Computed values

We ran r2SCAN+rVV10 on polar orthorhombic Hf$_{0.5}$Zr$_{0.5}$O$_2$ (space group 29) with cation-site Ga at 6.25% and compensating O vacancies on 1.56% of the O sublattice (biaxially strained (-1%) (001) film, single Hf$_{15}$Zr$_{15}$Ga$_2$O$_{63}$ SQS, coherent polarization reversal through the tetragonal structure) and found that its mean anion displacement relative to the cations is 0.506 Å and its mean effective charge of an anion over its switching displacement is -2.00 e.
When the aqueous cleavage of the In-O bond of [In(OH)3-OSi(OH)3]⁻ (a cluster model of a silicate of In) by acid hydrolysis with H3O⁺ (3 extra explicit H2O, [etchant] = 1 M, hydrolysis pathway) is calculated with r2SCAN-D4/SMD//B3LYP-D4 (remark: this method missed its lab check; includes the metal's uptake of water; the metal may hold too few waters; forms with a further bridge, which can be much lower, were left out), the free energy of the pre-reaction complex with respect to the isolated reactants at 25 °C is -54.7 kJ mol⁻¹, the transition-state Gibbs energy with respect to the separated reactants (In–O scission, 25 °C) is -17.8 kJ mol⁻¹ and the Gibbs free energy change from the separated reactants to the product complex at 25 °C is -45.6 kJ mol⁻¹.
We ran r2SCAN+rVV10 on one titanium atom on an unsupported 1T-phase PtS$_2$ monolayer with one sulfur vacancy on the upper side (adsorption site on approach from below) and found that its Bader effective charge of Ti, positive for electron loss is 1.44 e, its Hirshfeld-partitioned spin magnetization on Ti is 1.38 Bohr magnetons, its total magnetic moment is 4 Bohr magnetons, its minimum Ti–S separation is 2.29 Å and its minimum Ti–Pt separation is 2.94 Å.
We ran ωB97M-V//ωB97X-D3(BJ) on the gas-phase dissociation BCl(PH3)⁻ (rearranged) → B(PH3) + Cl⁻ (remark: not checked against measurements; a ground state's spin is unsure) and found that its E$_{diss}$ at 0 K is 4.37 eV.
When one adsorbed W atom on an Rh(100) substrate is calculated with r2SCAN+rVV10 (remark: the adatom is metastable, as it's lower once it enters or rearranges the surface; the program warned about an electronic state), the energy change upon incorporation by exchange with a surface atom is -0.966 eV.
When the second intermediate in the aqueous cleavage of the Ga-P bond of Ga(OH)2(H2O)-PH2 (a cluster model of GaP) by HF (3 further explicit waters, etchant at 1 mol/L, a path on which the metal first binds the new group; at this point: with the bond whole and a new group other than water on the metal) is calculated with ωB97M-V/SMD//B3LYP-D4, the bond order (Wiberg) of the Ga–P linkage to the departing fragment is 0.44, the IAO charge on the central Ga atom is 1.26 e, the IAO charge q(P) of the leaving atom is 0.22 e and the Wiberg bond index (WBI) for the new Ga-F bond is 0.49.
We ran r2SCAN on HSE06 geometries on Ga$_{Al}$ in alpha-Al$_2$O$_3$ (charge +1, spin 1/2, about C1 symmetry, nucleus: O with 4 Al at 1.89 to 2.08 Å, 2.4 Å from the atom with the most spin) (remark: in a test radical the isotropic part was over 25% off the all-electron value) and found that its ¹⁷O hyperfine coupling (A$_{xx}$ + A$_{yy}$ + A$_{zz}$)/3 is -44.3 MHz and its anisotropic ¹⁷O hyperfine coupling constant b (A∥ = a + 2b) is -47.3 MHz.
When adsorbed In cluster of size n = 5 on W(110) (lowest in energy among the flat-lying isomers) is calculated with r2SCAN+rVV10, the d$_{min}$(In-In) in the cluster is 2.93 Å, the shortest distance to a surface W atom is 2.79 Å, the sum of the Bader charges of the cluster atoms is 0.16 e, the m$_s$ of the cluster (Hirshfeld, net) is 0.0 Bohr magnetons and the binding energy of the cluster to the surface, relative to the free cluster in the same frozen geometry (positive if bound) is 11.11 eV.
When the reaction O-[C3H9Si]* + Hf(NMe2)4 → O-Hf(NMe2)3* + [C3H9Si]NMe2 (Hf(NMe2)4 = tetrakis(dimethylamido)hafnium) at a full inhibitor layer of (dimethylamino)trimethylsilane (bound by SiMe3(NMe2) + H* → SiC3H9* + C2H7N; 2.0 per nm²) on β-Si$_3$N$_4$(0001) surface with OH and NH densities of 6.0 and 6.0 nm⁻², respectively (supercell area 1.50 nm², p$_{gas}$ = 10 Pa) is calculated with transition-state theory on ωB97M-V//r2SCAN+rVV10 (remark: not checked against measurements; from a constrained structure, not a true saddle; the slab has a lower form; with estimated vibrations), the log10 of the surface reaction rate constant relative to the adsorbed state, k in s⁻¹, T = 250 °C is -8.3.
We ran HSE06 on r2SCAN geometries on an O atom (neighbours Ga at 1.87 Å (which has 4 O), Zn at 1.97 Å (4 O), Zn at 2.04 Å (4 O), Zn at 2.16 Å (3 O); 2.62 Å from the defect) at an O vacancy holding two H (charge 0; as two H on metals; the missing O was bonded to 3 In and 1 Zn; nearest metals In at 1.8 Å, Zn at 2.0 Å, In at 2.2 Å, In at 2.6 Å and Ga at 3.5 Å) in am-InGaZnO$_4$ (remark: such values missed their lab check; a learned potential made the glass; includes a lasting rearrangement of the glass) and found that its ¹⁷O quadrupole coupling constant (C_Q) is -3.17 MHz and its EFG tensor asymmetry is 0.76.
We ran RPBE//rev-vdW-DF2 on cleavage of fluorine from surface-bound PF$_2$, with PF and F both staying adsorbed, on Mo$_3$Si(110) terminated by silicon (remark: not checked against measurements) and found that its ΔE$_{rxn}$ (species adsorbed separately) is -0.51 eV.
We ran HSE06 on r2SCAN geometries on the monoclinic β polymorph of Ga$_2$O$_3$ (C2/m) with Ga-site Sc doping (site fraction 4.17%, dopant density 1.6×10²¹/cm³) (neutral dopants periodically arranged on C$_s$ sites with 6-fold oxygen coordination, undoped lattice constants from r2SCAN, SOC omitted) (remark: this method missed its lab check) and found that its computed energy gap change due to doping, between the band edges of host character is 0.155 eV.
When the aqueous cleavage of the Si-O bond of Si(CH=CH2)(OH)2-OSiH3 (a cluster model of a low-k film or a silane's monolayer) by F⁻ (3 additional explicit water molecules, 1 M etchant, associative mechanism) is calculated with ωB97M-V/SMD//B3LYP-D4 (remark: this method missed its lab check), the free energy of the pre-reaction complex with respect to the isolated reactants at 25 °C is 16.1 kJ mol⁻¹, the G(TS1) − G(separated reactants) for Si–F formation at 25 °C is 38.7 kJ mol⁻¹, the free energy ΔG of the reaction intermediate referenced to infinitely separated reactants (adduct, 25 °C) is 33.7 kJ mol⁻¹, the G(TS2) − G(separated reactants) for the Si–O bond-breaking step at 25 °C is 59.9 kJ mol⁻¹ and the Gibbs free energy change from the separated reactants to the product complex at 25 °C is 31.9 kJ mol⁻¹.
We ran scalar-relativistic r2SCAN on a two-atom system of uncharged Y and Ba in free space (energetically lowest electronic state obtained) and found that its ΔE from the lowest to the next-lowest electronic configuration found at R = 2.2 Å is 0.22 eV, its ΔE from the lowest to the next-lowest electronic configuration found at R = 2.4 Å is 0.11 eV, its ΔE from the lowest to the next-lowest electronic configuration found at R = 2.6 Å is 0.26 eV and its ΔE from the lowest to the next-lowest electronic configuration found at R = 2.8 Å is 0.34 eV.
We ran rev-vdW-DF2//r2SCAN+rVV10 on the reaction O-Zr(C5H5)(NMe2)2* + H → O-Zr(C5H5)(NMe2)* + HNMe2 (ligand's removal by a hydrogen atom; following O-H* + ZrCp(NMe2)3 → O-Zr(C5H5)(NMe2)2* + HNMe2; the grafted Zr is bonded to one O of the surface) on low-cristobalite SiO$_2$(101) with 4.9 single silanol groups per square nanometre (slab model with a 1.63 nm² lateral cell) (remark: not checked against measurements; other bonds change too) and found that its energy of reaction between isolated reactants and isolated products is -0.79 eV, its reaction energy excluding product desorption (separated reactants to adsorbed products) is -1.89 eV and its product desorption energy is 1.10 eV.
We ran r2SCAN ΔSCF on r2SCAN+rVV10 geometries on a surface Ti atom (bonded to H and 5 N; 0.1 Å below the adsorbate-free surface's top heavy atom; one of 2 alike) beside intact adsorbed Si2H6 on bare TiN(100) (coverage 0.86 per nm²) (remark: its lab check passed, but had no case like this; its calibration, in a metal, may not carry over) and found that its binding energy of the Ti 2p3/2 photoemission line (zero at the Fermi level, calibrated using one measured line) is 454.81 eV.
When an In atom (neighbours O at 2.08, 2.09, 2.18, 2.20 and 2.31 Å; H at 2.02 Å; nearest metal Zn at 3.00 Å; 2.02 Å from the defect) at interstitial H (charge 0; as H on metal; nearest metals Zn at 1.7 Å, In at 2.0 Å, Zn at 2.8 Å, Zn at 2.9 Å and Zn at 3.0 Å) in a-InGaZnO (In:Ga:Zn = 2:1:3) is calculated with LAK on r2SCAN geometries (remark: a learned potential made the glass; the structure isn't a minimum in HSE06; this form is never the stable one in HSE06), the s-like net spin within the atom's PAW radius is -0.003 electrons, the α minus β p-electron population in the atom's PAW sphere is 0.006 electrons and the d-orbital spin population in the atom's PAW sphere is 0.019 electrons.
When atomic H adsorbed on Si-terminated tetragonal MoSi2(112) precovered with 4.0 N(CH3)2 per nm² (slab area 1.24 × 10⁻¹⁴ cm² per cell) is calculated with rev-vdW-DF2, the d$_{min}$(H–Si), adsorbate H to surface Si is 1.52 Å.
When Ir on Si's site in GeSi3 (P-4m2) (an ordered alloy, on the 1c site with 4 Si neighbours at a mean 2.36 Å, in the growth that favours it most, with chemical potentials relative to the elements of -1.78 eV for Ir and 0 eV for Si) is calculated with r2SCAN with HSE06 band edges (remark: not checked against measurements), the charge-state +1 formation energy (E$_F$ at the VB maximum) is 1.63 eV, the charge-state 0 formation energy (E$_F$ at the VB maximum) is 2.14 eV, the charge-state -1 formation energy (E$_F$ at the VB maximum) is 2.96 eV and the defect formation energy at mid-gap is 2.09 eV.
We ran r2SCAN+rVV10 + harmonic transition-state theory on rescaled r2SCAN geometries and vibrations on Cl$_{i}$ diffusion in RuSi (Pm$\bar{3}$m, no. 221) (remark: not checked against measurements; the small cell strains the interstitial, raising its energy; the small cell strains the saddle, raising its energy; most of the impurity would be trapped at vacancies, so a measured diffusivity would be lower) and found that its log10 diffusivity (m²/s, T = 100 °C) is -17.2, its log10 diffusivity (m²/s, T = 400 °C) is -12.5, its log10 diffusivity (m²/s, T = 800 °C) is -10.3, its diffusion E$_a$ (local Arrhenius slope, 400 °C) is 0.78 eV and its log10 of the diffusion pre-exponential factor D$_0$ (m²/s) at 400 °C is -6.6.
We ran DFT-HSE06 on the Al$_{Si}$–H$_{i}$ pair in sinoite (Si$_2$N$_2$O) (charge +1, spin 1/2, about C1 symmetry, nucleus: Al with 1 O at 1.68 Å and 3 N at 1.78 to 1.93 Å, part of the defect, 1.88 Å from the atom with the most spin) (remark: the sign means little, as η is near 1) and found that its ²⁷Al quadrupolar coupling constant is -12.6 MHz and its asymmetry parameter of the electric-field-gradient (EFG) tensor is 0.94.
We ran RPBE + defect scattering theory on Al$_3$Zr (I4/mmm, no. 139) (D0_23 structure) (remark: not checked against measurements) and found that its ρ$_0$ per at.% excess Al (dilute limit, Zr vacancies) is 59.3 micro-ohm cm and its Δρ₀ per at% excess Zr, with Zr substituting on the 4e Al sublattice, dilute limit is 28.3 micro-ohm cm.
We ran ωB97M-V/SMD//B3LYP-D4 with 12 explicit outer waters and a learned potential's vibrations on the aqueous conversion of [VO2(C4H4O6)(H2O)]⁻ (trigonal bipyramidal, singlet, ligand bound by 1 alcohol O and 1 carboxyl O, protonated at alcohol O and carboxyl O) to [VO(C4H4O6)(OH)2]⁻ (trigonal bipyramidal, singlet, ligand bound by 1 alcohol O and 1 carboxyl O, protonated at alcohol O and carboxyl O) (balanced by liquid water; ligand, in any protonation state: L-tartrate) (remark: not checked against measurements; unsure by about 10 kJ/mol) and found that its ΔG°(25 °C) is 35.0 kJ mol⁻¹.
When the aqueous cleavage of the Si-O bond of SiF3-OSi(CH3)3 (a cluster model of a silylated oxide or low-k film) by acid hydrolysis with H3O⁺ (3 additional explicit water molecules, 1 M etchant, associative mechanism) is calculated with ωB97M-V/C-PCM//B3LYP-D4 (remark: this method missed its lab check), the effective activation Gibbs energy at 25 °C (maximum rise above the lowest preceding minimum, reactants included) is 92.3 kJ mol⁻¹ and the log10 of the pseudo-first-order Eyring rate constant per bond in s⁻¹ at 25 °C and 1 mol/L etchant is -3.4.
When polar orthorhombic Hf$_{0.5}$Zr$_{0.5}$O$_2$ (space group 29) with cation-site La at 6.25% and compensating O vacancies on 1.56% of the O sublattice (zero stress, single Hf$_{15}$Zr$_{15}$La$_2$O$_{63}$ SQS, homogeneous polarization switching via Pbcm, O ions crossing the cation planes) is calculated with r2SCAN+rVV10 (remark: not checked against measurements), the polarisation switching barrier is 136.1 meV per formula unit, the energy of the polarization-reversed state with respect to the starting state, for a fixed dopant arrangement is 5.7 meV per formula unit and the switched charge density along c divided by two (P$_s$) is 65.4 μC/cm2.
We ran PBE0-D3(BJ)//ωB97X-D3(BJ) on the gas-phase reaction e + CdCl → Cl⁺ + Cd + 2e (remark: not checked against measurements) and found that its minimum energy thermochemically required for the reaction at 0 K is 14.98 eV.
We ran HISS on a vacancy of O in monoclinic HfO2 (P21/c) (on the O site with 4 Hf neighbours at a mean 2.20 Å, net spin 1 μB at charge +1 and 0 μB at charge 0, in a metastable form at charge +1) (remark: the host also self-traps holes; such values missed their lab check) and found that its PL FWHM (0 K, hole capture, initial charge 0) is 0.50 eV.
We ran B3LYP-D4/C-PCM on the intermediate in the aqueous oxidation of the Si-Si bond of SiH2(OH)-SiH2SiH3 (a cluster model of silicon) by HO2⁻ (3 further explicit waters, etchant at 1 mol/L, multistep oxidation; at this point: adduct) and found that its Si-Si bond distance (bond to the leaving group) is 2.370 Å.
When HF on bare La$_2$O$_3$(0001) in its hexagonal polymorph (coverage 0.83 per nm², reacted: split into F (on La) and H (on O), 1 F-H bond opened) is calculated with rev-vdW-DF2//r2SCAN+rVV10 (remark: not checked against measurements), the energy of reactive adsorption from the gas phase, negative for exothermic adsorption is -1.40 eV.
We ran rev-vdW-DF2 on r2SCAN+rVV10 geometries on one H2 molecule in amorphous AlN (at one cell's lowest site, centred 2.25 Å from the nearest atom of the undisturbed glass, closest contact H to N 2.01 Å) (remark: not checked against measurements; a learned potential made the glass; for the intact gas, which may also react with the glass) and found that its dissolution energy (referenced to the free gas, negative if favorable) is 0.61 eV.
When a C atom (in C6H15O3Si; bonded to 2 H, O and C; C-O 1.42 Å, C-C 1.51 Å; one of 2 alike) of reacted Si(OEt)4 (split into C6H15O3Si (on Ir and O) and C2H5O (on Ir)) on Ir(111), with a quarter layer of O in fcc hollows (2×2) (coverage 0.98 per nm²) is calculated with PBEsol ΔSCF on r2SCAN+rVV10 geometries (remark: its lab check passed, but had no case like this; other products may be lower), the binding energy of the C 1s photoemission line (zero at the Fermi level, calibrated using one measured line) is 285.59 eV.
We ran rev-vdW-DF2 on the reaction CH$_2$C* + O* → CHC* + OH* on the Ni(111) surface (remark: this method missed its lab check) and found that its ΔE‡ from the separately adsorbed reactants is 1.41 eV.